DFT results

rev-vdW-DF2 run on hydrogen-terminated Si(001) 2×1 surface, band of the bend of SiH bonded to two Si (mixed with the bend of H bonded to two Si; the lower in wavenumber of 2 such; one mode per cell) at the reacting site after the step H* + H* → H2(g) (with both atoms from the first of two neighbouring top atoms that aren't dimerised (SiH-H and SiH-H); each site atom also has an outer H), 2.4 nm² cell (remark: the product may have lower forms) finished: harmonic vibrational frequency = 450 cm^-1